{"formula": "zinc-blende SiC", "case": "substitutional B on the Si site complexed with substitutional B on the C site (B_Si–B_C), 3C polytype, charge -1, C3v symmetry", "xc": "RPBE at r²SCAN's lattice", "average B–C distance over 3 C neighbors of the defect B atom closest to C [Å]": 1.697, "average B–Si distance over 3 Si neighbors of the defect B atom closest to Si [Å]": 1.936}
{"formula": "V_O-2H complex in a-GaZnO with Ga:Zn = 2:1", "case": "avg. over sites", "xc": "DD-PBE0 + transition-state theory with r²SCAN prefactors", "remark": "a learned potential made the glass; not checked against measurements", "log10 of the hop rate (s⁻¹) for the lowest-barrier H jump between metal atoms, charge state 0, 100 °C": 1.5}
{"formula": "pristine iridium (111) substrate", "case": "surface Ir atom (bonded to 9 Ir, and to F of the adsorbate; level with the adsorbate-free surface's top heavy atom; Ir-Ir 2.69 to 2.75 Å, Ir-adsorbate F 1.94 Å) beside the adsorbed product of the step WF6 → WF5* + F*, areal coverage of 0.98 per square nanometer", "xc": "PBEsol ΔSCF on r²SCAN+rVV10 geometries", "remark": "its lab check passed, but had no case like this; the product may have lower forms", "Ir 4f7/2 core-level binding energy relative to EF (calibrated against one experimental peak) [eV]": 60.96, "Ir 4f7/2 binding energy shift relative to the substrate peak [eV]": 0.15}
{"formula": "monoclinic HfO₂", "case": "substitutional W on the Hf site complexed with substitutional Sc on the Hf site (W_Hf–Sc_Hf), charge -1, spin 1, about C1 symmetry, nucleus: Sc with 7 O at 2.07 to 2.35 Å, part of the defect, 3.25 Å from the atom with the most spin", "xc": "DD-PBE0 on HSE06 geometries", "remark": "transition-metal guests' couplings missed their lab check", "isotropic ⁴⁵Sc hyperfine coupling constant A_iso [MHz]": 3.67, "axial anisotropic part b of the scandium-45 hyperfine tensor (A∥ = a + 2b) [MHz]": 0.60}
{"formula": "amorphous indium zinc oxide with an atomic In:Zn ratio of 1:2", "case": "O atom (bonded to 2 In and 2 Zn; 2.93 Å from the defect) at an O vacancy (charge 0; the missing O was bonded to 1 In and 3 Zn; nearest metals Zn at 1.7 Å, In at 2.4 Å, Zn at 2.4 Å, Zn at 2.7 Å and Zn at 3.0 Å)", "xc": "DFT-r2SCAN", "remark": "such values missed their lab check; a learned potential made the glass", "C_Q (e²qQ/h) of ¹⁷O [MHz]": -1.71, "EFG asymmetry parameter η": 0.47}
{"formula": "non-crystalline La₂Si₂O₇", "case": "reaction Si-O + HBr → Si-Br + H-O of one molecule with one Si-O bond, for cleavage of one 1.66 Å bond selected for a low transition-state energy, where the attacked Si has 4 O neighbors and the departing O has 2 Si neighbors, with an Si–O–Si angle of 123°", "xc": "r²SCAN+rVV10", "remark": "not checked against measurements; a learned potential made the glass; other bonds change too; the search is unsure in glasses with a metal; the molecule is no longer intact at the start", "pre-reaction complex (PRC) formation energy from the free gas molecule and the empty glass host [eV]": 0.77}
{"formula": "amorphous In-Ga-Zn-O (In:Ga:Zn = 1:3:6)", "case": "Zn atom (bonded to 4 O; 3.93 Å from the defect) at an O vacancy (charge 0; the missing O was bonded to 4 Zn; nearest metals Zn at 1.6 Å, Zn at 1.8 Å, Zn at 1.9 Å, Zn at 2.6 Å and Ga at 3.5 Å)", "xc": "DFT-r2SCAN", "remark": "not checked against measurements; a learned potential made the glass; with the core hole its sign may differ", "initial-state Zn 1s binding energy relative to the average for zinc in the defect-free film [eV]": 0.01, "initial-state chemical shift of the Zn 1s XPS binding energy from the same atom's defect-free value [eV]": -0.07}
{"formula": "HN(CH₃)₂(a) → N(CH₃)₂(a) + H(a) on Ti₅Si₃(0001)-Si/Ti", "xc": "rev-vdW-DF2", "remark": "not checked against measurements; the program warned about an electronic state", "energy of reaction with all species adsorbed separately [eV]": -1.64}
{"formula": "amorphous indium zinc oxide with an atomic In:Zn ratio of 2:1", "case": "O atom (bonded to 3 In and 1 Zn; 3.42 Å from the defect) at an O vacancy (charge 0; the missing O was bonded to 4 In; nearest metals In at 1.4 Å, In at 2.0 Å, In at 2.4 Å, In at 2.8 Å and Zn at 3.7 Å)", "xc": "HSE06 on r²SCAN geometries", "remark": "such values missed their lab check; a learned potential made the glass", "C_Q (e²qQ/h) of ¹⁷O [MHz]": -2.47}
{"formula": "gas-phase ion-pair formation e⁻ + BCpMe2 → BMe2⁺ + Cp⁻ + e⁻", "xc": "ωB97M-V//ωB97X-D3(BJ)", "remark": "not checked against measurements", "thermodynamic threshold energy at 0 K [eV]": 7.77}
{"formula": "the reaction (CH3)2NNH2* → N(CH3)2* + NH2* on Rh(111) precovered with 3.0 PF3 per nm²", "case": "1.01 nm² cell", "xc": "harmonic transition-state theory on RPBE//rev-vdW-DF2", "remark": "the layer rearranges into a higher form than its reference, and a lower one may exist; any barrier to entering the layer is left out; may be too fast, as any rise to the separated fragments isn't counted", "common logarithm of the reaction probability per surface collision from the gas phase at 300 °C, layer blocking not included": -7.6}
{"formula": "amorphous In₂O₃ (a-In₂O₃)", "case": "O atom (bonded to 3 In; to 4 In without the defect; 3.16 Å from the defect) at interstitial H (charge +1; as a hydroxyl; nearest metals In at 2.6 Å, In at 2.7 Å, In at 2.7 Å, In at 2.9 Å and In at 2.9 Å)", "xc": "LAK on r²SCAN geometries", "remark": "such values missed their lab check; a learned potential made the glass", "C_Q (e²qQ/h) of ¹⁷O [MHz]": 4.90}
{"formula": "Mo2C", "sg": "Pbcn", "case": "interstitial N, another low site, N next to 6 Mo and 2 C, 2.07 Å from the nearest ideal Mo site", "xc": "DFT-r2SCAN", "minimum N-Mo distance [Å]": 2.09, "minimum N-C distance [Å]": 2.53}
{"formula": "GaAlSb2", "sg": "P-4m2", "case": "Ge on Ga's site, an ordered alloy", "xc": "DD-RSH-CAM", "closest germanium–antimony distance, charge state +1 [Å]": 2.66, "off-center displacement of Ge (charge state +1) [Å]": 0.01, "closest germanium–antimony distance, charge state 0 [Å]": 2.71, "off-center displacement of Ge (charge state 0) [Å]": 0.04}
{"formula": "reaction Ni(CH2CHCH2)(Cp)* → Ni(Cp)* + CH2CHCH2* on Si-terminated NiSi2(111) precovered with 5.2 I per nm²", "case": "lateral cell area: 1.15 nm²", "xc": "optB88-vdW//rev-vdW-DF2", "remark": "the same calculation in rev-vdW-DF2 missed its lab check on clean surfaces' barriers; any barrier to entering the layer is left out", "ETS − E(gas-phase reactant) [eV]": -0.53}
{"formula": "the gas-phase protolysis IrCl3 + HN(CH3)2 → Ir(N(CH3)2)Cl2 + HCl", "xc": "PBE0-D3(BJ)//ωB97X-D3(BJ)", "remark": "the same calculation in ωB97M-V missed its lab check on transition metals' reaction enthalpies; strong spin-orbit coupling is left out", "298 K reaction enthalpy [kJ/mol]": -63.1}
{"formula": "a single Ge adatom on W(211)", "xc": "DFT-PBEsol", "distance to the closest W atom at the energetically most favorable site [Å]": 2.62, "elevation above the unadsorbed surface's outermost atom at the energetically lowest site [Å]": 1.20, "Bader charge q in the most favorable site [e]": -0.37, "adatom spin moment magnitude (Hirshfeld) at the preferred adsorption site [μB]": 0.00}
{"formula": "the gas-phase protolysis GeH4 + HN(CH3)2 → GeH3N(CH3)2 + H2", "xc": "ωB97X-D3(BJ)", "length of the newly formed Ge–N bond in the first product [Å]": 1.84, "Mayer bond order of the first product's new germanium–nitrogen bond": 1.00, "Hirshfeld partial charge on the Ge atom of the first product [e]": 0.33, "length of the new H-H bond in the second product [Å]": 0.76, "Mayer bond index for the second product's new H-H bond": 1.00}
{"formula": "F/Mo(100) at a coverage of 1.3 atoms/nm²", "case": "recoil ejection of MoF from the surface, kick along the outward normal to the group MoF as a whole with ligands that it shared with its neighbours, which has 9 Mo-Mo and 1 F-Mo bonds to the surface and whose Mo lies 1.69 Å below the highest atom, 0.79 nm² cell at 0 K", "xc": "PBEsol on r²SCAN geometries", "remark": "the same calculation in r2SCAN missed its lab check on differences between elements' cohesive energies", "energy to remove a neutral MoF fragment to infinity without any relaxation [eV]": 8.87}
{"formula": "reaction vtms* → Si(CH3)3* + CH2CH* on Al/Cu-terminated η2-CuAl(001) (axes b < c < a)", "case": "vtms: vinyltrimethylsilane, SiC5H12", "xc": "RPBE//rev-vdW-DF2", "remark": "not checked against measurements", "energy of reaction with all species adsorbed separately [eV]": 0.73}
{"formula": "the reaction CoCl2* + H* → CoCl* + HCl* on Si-terminated CoSi2(111) precovered with 10.8 H per nm²", "case": "1.12 nm² cell", "xc": "harmonic transition-state theory on rev-vdW-DF2", "remark": "this method missed its lab check on clean surfaces' barriers; the layer rearranges into a higher form than its reference, and a lower one may exist; the barrier may be too low, as DFT didn't follow the whole path", "base-10 logarithm of the per-site forward rate constant in s⁻¹ at 200 °C and unit coverages": -1.4, "base-10 logarithm of the per-site forward rate constant in s⁻¹ at 300 °C and unit coverages": 1.2, "base-10 logarithm of the per-site forward rate constant in s⁻¹ at 400 °C and unit coverages": 3.1, "base-10 logarithm of the per-site reverse rate constant in s⁻¹ at 300 °C and unit coverages": 8.1}
{"formula": "Cu₂O", "sg": "Pn3̄m", "case": "O monovacancy complexed with substitutional Zn on the Cu site (V_O–Zn_Cu), charge -1, atom: Cu with 1 O at 1.94 Å, 2 Cu at 2.34 to 2.38 Å and 1 Zn at 2.58 Å, 1.5 Å from the defect", "xc": "DFT-r2SCAN", "net Bader charge on Cu in the ground state [e]": 0.19, "change in Cu Bader charge relative to the perfect crystal [e]": -0.36}
{"formula": "ScAl₇N₈", "sg": "Cm", "case": "substitutional Ir on the Sc site (Ir_Sc), ordered alloy", "xc": "G₀W₀@r²SCAN + r²SCAN relaxation energies", "remark": "spin-orbit coupling matters here, and is left out; less sure for a partly filled d or f shell; a charge may not be stable; an unsure finite-size correction; the host's gap may be too narrow; not converged with the cell's size; not checked against measurements", "(−3/−4) charge transition level above the VBM [eV]": 5.66}
{"formula": "(110) MgF₂", "case": "ligand transfer F* + SiCl4 → Cl* + SiFCl3, which hands Cl to a top Mg atom (originally bonded to 5 F), A = 1.58 nm² per surface cell", "xc": "r²SCAN+rVV10", "remark": "this method missed its lab check on barriers; a more strongly bound state lies off this path", "largest cumulative energy rise from any state to a later one on the reaction and desorption pathway [eV]": 0.70}